Calculations on intact adsorbed HF on amorphous HfO2 with a surface fluorine density of 6.7 nm⁻² (coverage 0.84 per nm²) with r2SCAN on r2SCAN+rVV10 geometries (remark: one small patch, and a learned potential made the glass; the surface is metastable, as it has a lower form; at best metastable, as a reacted form is lower; a bond of the surface opens) yield a shift of the vacuum level by the adsorbate (relative to the adsorbate-free surface) of 0.19 eV.

With r2SCAN on r2SCAN+rVV10 geometries, we obtain for intact adsorbed SiH2 on (101)-oriented α-cristobalite SiO2 with surface concentrations of 2.4 × 10¹⁴ OSi(CH3)3/cm² and 2.4 × 10¹⁴ OH/cm² (coverage 0.61 per nm²) (remark: one of several forms of this termination; at best metastable, as a reacted form is lower) a shift of the vacuum level by the adsorbate (relative to the adsorbate-free surface) of 0.23 eV.